Computed values

Task: estimate the RPBE ΔSCF on r2SCAN+rVV10 geometries result for a surface Ru atom (bonded to O and 9 Ru, and to C of the adsorbate; 1.0 Å below the adsorbate-free surface's top heavy atom; one of 2 alike) beside the adsorbed product of the step ZnEt2 → ZnEt* + Et* on Ru(0001) with a quarter monolayer of atomic oxygen adsorbed at hcp hollows in a (2×2) arrangement (θ = 0.99 nm⁻²) (remark: its lab check passed, but had no case like this; the product may have lower forms).
Answer: BE(Ru 3d5/2) relative to the Fermi edge with single-line experimental calibration 280.18 eV and XPS chemical shift of Ru 3d5/2 from the substrate component 0.19 eV